We ran PBEsol on a sheet of monoclinic SnPtSe<sub>4</sub> in C2/m (1 layer) and found that its ionization potential is 5.45 eV. When the (11-20) surface of LiCuClBr in P3m1 (5.8 Å film) is calculated with HSE06, the ionization potential is 6.55 eV. We ran rev-vdW-DF2 on a sheet of monoclinic NiV<sub>2</sub>O<sub>6</sub> (nickel metavanadate) in C2/m (1 layer) and found that its ionization potential is 6.54 eV. We ran HSE06 on the (010) surface of monoclinic MgMnS<sub>2</sub> in Cm (3.6 Å film) (remark: not the ground state) and found that its ionization potential is 5.50 eV. When the (001) surface of cubic CsI (cesium iodide) in Fm-3m (15.6 Å film) is calculated with r²SCAN, the ionization potential is 5.67 eV. As measured, CsI (Pm-3m) has an ionisation energy of 6.45 eV (photoelectric threshold). When the (11-20) surface of rhombohedral ordered In<sub>0.5</sub>Al<sub>0.5</sub>P<sub>0.5</sub>As<sub>0.5</sub> in R3m (12.2 Å film) is calculated with HSE06@PBE, the ionization potential is 5.49 eV. We ran PBE on the (110) surface of tetragonal ordered Cs<sub>0.5</sub>K<sub>0.5</sub>F in P4/mmm (11.7 Å film) and found that its ionization potential is 5.27 eV. We ran HSE06@PBE on the (11-20) surface of rhombohedral ordered Cd<sub>0.5</sub>Zn<sub>0.5</sub>Se in R3m (8.3 Å film) and found that its ionization potential is 6.32 eV. When the (110) surface of cubic SrCaOsH<sub>6</sub> in F-43m (7.8 Å film) is calculated with PBEsol, the ionization potential is 4.05 eV. When the (010) surface of orthorhombic Ba<sub>3</sub>P<sub>4</sub> in Fdd2 (13.8 Å film) is calculated with PBE, the ionization potential is 2.84 eV. When the (010) surface of monoclinic Ba<sub>2</sub>LaTaO<sub>6</sub> in C2/m (6.1 Å film) is calculated with HSE06@PBE, the ionization potential is 5.70 eV. We ran PBE+D3(BJ) on a sheet of 2H-SnS2 in P-3m1 (3 layers) and found that its ionization potential is 6.68 eV. As measured, SnS2 (P-3m1) has an ionisation energy of 6.44 eV (single crystal, 300 K, slight surface contamination, possible band bending, XPS). When the (010) surface of monoclinic Al<sub>2</sub>GeSiO<sub>7</sub> in Cm (3.9 Å film) is calculated with WC, the ionization potential is 5.69 eV. We ran PBEsol on the (11-20) surface of trigonal GaAl<sub>2</sub>N<sub>3</sub> in P3m1 (7.8 Å film) and found that its ionization potential is 5.59 eV. When the (100) surface of tetragonal Al<sub>3</sub>As<sub>2</sub>Sb in I-4m2 (8.3 Å film) is calculated with HSE06, the ionization potential is 5.44 eV. When the (010) surface of orthorhombic Sr<sub>2</sub>Si (distrontium silicide) in Pnma (10.2 Å film) is calculated with PBE, the ionization potential is 2.62 eV. We ran r²SCAN on the (11-20) surface of CuPt-ordered GaAlAs2 in R3m (6.0 Å film) and found that its ionization potential is 5.46 eV. When a sheet of rhombohedral InTe (indium monotelluride) in R3m (3 layers) is calculated with r²SCAN+D3(BJ) (remark: doubtful), the ionization potential is 5.16 eV. We ran r²SCAN+rVV10 on a sheet of BiSbTe3 in C2/m (2 layers) and found that its ionization potential is 4.94 eV. We ran PBE on the (001) surface of tetragonal PWO (11.6 Å film) and found that its ionization potential is 7.29 eV. We ran PBE on the (11-20) surface of rhombohedral ordered Cs<sub>0.5</sub>K<sub>0.5</sub>Br in R-3m (7.4 Å film) and found that its ionization potential is 5.23 eV. We ran PBE on the (010) surface of monoclinic zirconium dioxide in P2<sub>1</sub>/c (10.5 Å film) and found that its ionization potential is 3.65 eV. We ran rev-vdW-DF2 on the (010) surface of orthorhombic ordered Ge<sub>0.25</sub>Si<sub>0.75</sub> in Imm2 (12.8 Å film, hydrogen-capped) and found that its ionization potential is 4.58 eV. When a sheet of monoclinic ordered MoSe<sub>0.5</sub>S<sub>1.5</sub> in Cm (2 layers) is calculated with vdW-DF-C09 (remark: doubtful), the ionization potential is 5.47 eV.